Simulation summary

1. ZnO, vacancy–Li complex (VZn–LiZn), charge -1, spin 1, about C1 symmetry, nucleus: Zn with 4 O at 1.95 to 1.97 Å, 1.97 Å from the atom with the most spin, the lower in isotropic coupling's size of 2 such: PBEsol on HSE06 geometries (remark: the isotropic part lacks core polarization) a_iso(⁶⁷Zn) -10.5 MHz, axial component (A∥ − A_iso)/2 of the ⁶⁷Zn hyperfine tensor 1.48 MHz